DFT results

AgIr2O5 in Pmma / r2SCAN meta-GGA / mass density 10.11 g/cc / cohesive energy (E_coh) 4.65 eV per atom / total density of states (TDOS) at EF 0.464 per eV per atom
MoCoNiS4 in No. 91 / r²SCAN+rVV10 / mass density 5.26 g/cc / formation energy with respect to competing phases 123 meV per atom / cohesive energy (E_coh) 4.62 eV per atom / total density of states (TDOS) at EF 0.45 per eV per atom
SnBiBa3O4 in No. 129 / r2SCAN meta-GGA / theoretical band gap 0.00 eV
CuNdO3 in No. 62 / r²SCAN+U (remark: 4f moments left out) / magnetic moment per atom 0.00 μ_B/atom
MnTiSc3P5 in No. 6 / r²SCAN+rVV10 / volume per atom 17.4 A^3/atom
Sn3InMgRb3 in No. 11, non-spin-polarized / r2SCAN meta-GGA / volume per atom 42.8 A^3/atom
Pd5Ni3Te in No. 12 / DFT (PBEsol) (remark: the magnetic order is undecided) / magnetic moment per atom 0.25 μ_B/atom
aluminum metaborate in No. 15 / r2SCAN meta-GGA / volume per atom 7.3 A^3/atom
Y3SiN4H in P63mc / r2SCAN meta-GGA / mass density 4.87 g/cc / cohesive energy (E_coh) 5.86 eV per atom
BaSnGe in P-3m1, (01-12) surface / r2SCAN meta-GGA / surface energy per unit area 0.52 J/m2
Mo2GaO6 in No. 7 / r²SCAN+U / volume per atom 10.9 A^3/atom
Sc2Mn2SiF6 in No. 227 / r²SCAN+U / magnetic moment per atom 0.91 μ_B/atom